DFT results

Ge₂PbC₂ (C2/m) by DFT (r2SCAN) (remark: doubtful: the k-mesh, or the interpolation on it, may be too coarse) -> N(E) within ~0.2 eV of EF 0.301 states/eV per atom
Na3TaSe4 (I-42m), on the lattice of Na3TaS4 by hybrid DFT (HSE06) -> calculated smallest direct gap 3.528 eV, orientationally averaged effective hole mass (harmonic average) 1.447 m_e
Hf₂Se₃ (R-3) by PET-MAD-S 1.6 (machine-learned potential) (remark: without LO-TO splitting) -> highest phonon wavenumber at q = 0 (without LO–TO splitting) 231 cm^-1
Cu₃AlGa₂Te₆ (Cm), Cm order with 53% unlike pairs by hybrid DFT (HSE06) (remark: doubtful: it includes the strain energy of another functional's geometry) -> total energy with respect to the P31m-ordered phase -55.58 meV per atom
PbZn4Te5 (R-3m) by DFT-PBEsol -> ΔEf -0.19 eV per atom
Co₂Ag₂GaSb (P-6m2) by PBEsol+DMFT -> maximum dynamically screened moment of a d shell in the paramagnetic state 0.361 μB, largest equal-time local magnetic moment of any d shell 1.408 μB, QP mass enhancement 1.579
Mg₂AgAlS₄ (Aem2) by TPSS (remark: doubtful: it includes the strain energy of another functional's geometry) -> total energy with respect to the I-42m-ordered phase 28.27 meV per atom
Hg₂PbS₃ (P-3m1) by DFT (r2SCAN) -> N(E) within ~0.2 eV of EF 0.120 states/eV per atom
Sr₂NiSeO₆ (I4/m) by DFT (r2SCAN) (remark: not the ground state) -> total magnetic moment per atom 0.20 μ_B/atom
matlockite-type BiOBr by optB88-vdW -> electron band mass 0.44 m_e
Ca₂ZrPbO₆ (P2₁/c) by DFT (r2SCAN) -> median optical transition energy E_med 7.789 eV
CaCuAuSn₂ (P-1) by hybrid DFT (HSE06) -> N(E) within ~0.4 eV of EF 0.324 states/eV per atom
CaAu₄P₂ (R-3m) by PET-MAD-S 1.6 (machine-learned potential) -> arithmetic mean of the Voigt and Reuss shear moduli 19.47 GPa, polycrystalline Young's modulus (Hill) 54.18 GPa, stiffness matrix element C11 134.5 GPa, stiffness matrix element C12 96.74 GPa, stiffness matrix element C13 53.16 GPa, stiffness matrix element C33 99.56 GPa
CaZrO3 (Amm2) by vdW-DF -> orientationally averaged effective hole mass (harmonic average) 1.624 m_e
Ca3Cu2Cd2P4 (P-3m1) by PET-OMAD-S (machine-learned potential) -> lowest q = 0 optical phonon frequency ν_opt (minus sign if imaginary) 59.07 cm^-1
vacancy-ordered double perovskite Rb₂PtCl₆ (Fm-3m), +1% biaxial strain in the (001) plane, other dimensions held by GW (G0W0 from HSE06) -> calculated electronic band gap 4.86 eV
Sc₂CoAl (P4/mmm) by DFT (r2SCAN) -> bulk modulus 85 GPa
ZrV2C (Cmcm) by DFT (r2SCAN) -> ρ 6.624 g cm⁻³, mean NN distance 2.282 Å, lattice constant a 3.176 Å, lattice parameter b 9.246 Å, lattice constant c 7.005 Å, average distance from the Zr site to its 15 nearest neighbors 2.867 Å
InGa₆N₄Sb₃ (Cm) by DFT-PBEsol -> atomic volume 18.1 A^3/atom
FePt2Ni (P4/mmm), -1.5% biaxial strain in the (001) plane by PET-OMat-S (machine-learned potential) -> atomic volume 13.2 A^3/atom
Pb₂ZrSnO₆ (Pmm2), +2% biaxial strain in the (001) plane by SevenNet-l3i5+D3(BJ) (machine-learned potential) -> atomic volume 14.8 A^3/atom
CoCu (R-3m), at 2 GPa by DFT-PBEsol -> total magnetic moment per atom 0.77 μ_B/atom
Sr₂Cu₂TiSe₅ (C2/m) by DFT (r2SCAN) -> N(E) within ~0.2 eV of EF 0.197 states/eV per atom
NaBa₂Fe₂N₃ (C2/c) by PBEsol+DMFT -> maximum dynamically screened moment of a d shell in the paramagnetic state 2.886 μB, largest equal-time local magnetic moment of any d shell 3.095 μB